We ran RPBE on rescaled r2SCAN geometries on F trapped at a vacancy of Ti in TiC [Fm-3m] (remark: not checked against measurements; the lone vacancy reconstructs, with host C displaced off the lattice sites) and found that its log10 of the vacancies per host atom needed to trap half of the F (100 °C) is -44.3, its log10 of the vacancies per host atom needed to trap half of the F (400 °C) is -24.4 and its log10 of the vacancies per host atom needed to trap half of the F (800 °C) is -15.2.